First-principles data

formula & case & functional & remark & result \\
\hline
α-quartz SiO2(10-10) with a vicinal silanol density of 7.6 nm⁻² & etch step (*O)SiF3 + HF(g) + H2O(g) → *OH + H2O(g) + SiF4(g) (HF breaking the last Si-O back bond, with H2O as the proton's relay; once the site has reacted with 2 HF), supercell cross-section 1.31 nm² & r2SCAN+rVV10 & - & highest occupied level of the slab relative to the vacuum level before reaction -8.33 eV; E_LUMO − E_vac of the slab before reaction -2.16 eV; highest occupied energy level of the slab relative to vacuum after the reaction step and removal of any gaseous product -8.55 eV; lowest unoccupied orbital energy ε_LUMO of the slab relative to E_vac (post-step, any volatile product removed) -2.23 eV \\
H-terminated Si(100)-(2×1) (one H per dimer atom) & etch step Br2(g) → Br (held as an anion, near the surface but with no covalent bond to it) + Br (on a further Si and a further Si), with the surface's Si-Si parted (the first reaction of Br2 near the Si-Si back bond of (*Si)2(*SiH)SiBr), supercell cross-section 1.18 nm² & r2SCAN+rVV10 & its k-points omit Γ, so the gap may be too wide & highest occupied level of the slab relative to the vacuum level before reaction -5.46 eV; E_LUMO − E_vac of the slab before reaction -3.78 eV \\